First-principles data

| crystal | space group | system | theory | remark | result |
|---|---|---|---|---|---|
| zinc-blende AlAs | F-43m | vacancy of Al, charge -3, atom: As with 3 Al at 2.40 to 2.41 Å, 2.2 Å from the defect | r²SCAN ΔSCF | such values missed their lab check; less sure, as charge may have moved towards the hole | ΔEB(As 3d) relative to the perfect crystal -1.76 eV; ΔEB(As 3d) due to final-state effects (vs. the pristine host) -0.06 eV |
| C | Fd3̄m | pair made of O at a substitutional site and As at a substitutional site, charge +1, atom: As with 1 O at 1.77 Å and 4 C at 1.78 to 2.20 Å, part of the defect | HSE06 ΔSCF on r²SCAN geometries | such values missed their lab check | ΔEB(As 3d) relative to As_C (q = +1) -0.12 eV |
| zinc blende GaAs | F4̄3m | Sb dopant on a Ga site, charge +2, atom: As with 3 Ga at 2.50 Å and 1 Sb at 2.62 Å, 2.6 Å from the defect | PBEsol ΔSCF on r²SCAN geometries | such values missed their lab check; one k-point can split like atoms by about 0.3 eV; less sure, as charge may have moved towards the hole | ΔEB(As 3d) relative to the perfect crystal 0.91 eV |
| monoclinic HfO₂ | P2₁/c | As dopant on an O site, charge -1, on the O site with 3 Hf at 2.04 to 2.14 Å, atom: As with 5 Hf at 2.43 to 3.07 Å and 8 O at 2.73 to 3.07 Å, part of the defect | PBEsol ΔSCF on r²SCAN geometries | such values missed their lab check | ΔEB(As 3d) relative to As_Hf (q = +1) -6.03 eV |
| CuAu-I ordered InGaAs2 | P-4m2 | Hf on Ga's site, In and Ga in alternate (001) planes (the real alloy is mostly random), charge +1, atom: As with 1 Ga at 2.50 Å, 1 Hf at 2.58 Å and 2 In at 2.66 Å, 2.6 Å from the defect | PBEsol ΔSCF on r²SCAN geometries | such values missed their lab check; one k-point can split like atoms by about 0.3 eV | ΔEB(As 3d) relative to the perfect crystal 0.10 eV |
| Al₀.₂₅Ga₀.₇₅As grown pseudomorphically on GaAs(001) | - | As atom (bonded to 4 Ga at 2.45 to 2.46 Å; 9.2 Å into the GaAs from the interface) in a stack | r²SCAN ΔSCF on HSE06 geometries | atoms' shifts narrowly missed their lab check; one small model of the interface; the alloy is an ordered stand-in | As 3d binding energy shift relative to the average inside the GaAs layer 0.00 eV |
| alpha-quartz SiO₂ | P3₂21 | pair made of a F dopant on an O site and an As dopant on a Si site, charge -2, atom: As with 2 O at 1.83 Å and 1 Si at 2.50 Å, part of the defect | PBEsol ΔSCF on r²SCAN geometries | such values missed their lab check | ΔEB(As 3d) relative to As_Si (q = +1) -5.91 eV |
| 4H-SiC | - | pair made of a B dopant on a C site and an As dopant on a Si site, 4H polytype, charge 0, on the C site with 4 Si at 1.89 Å and the Si site with 4 C at 1.89 to 1.90 Å, atom: As with 1 B at 1.93 Å and 3 C at 1.94 to 1.95 Å, part of the defect | HSE06 ΔSCF on r²SCAN geometries | such values missed their lab check | ΔEB(As 3d) relative to As_Si (q = +1) -1.10 eV |